DFT results

amorphous InGaZnO₄ generated with a cooling rate of 270 K/ps, Zn atom (bonded to 4 O; 3.33 Å from the defect) at interstitial H (charge +1; as a hydroxyl; nearest metals In at 2.4 Å, In at 2.6 Å, Zn at 2.8 Å, Zn at 2.8 Å and Ga at 2.8 Å)
functional: r²SCAN
remark: such values missed their lab check; a learned potential made the glass; the sign means little, as η is near 1
quadrupole coupling C_Q of ⁶⁷Zn: -23.7 MHz
field-gradient asymmetry η: 0.97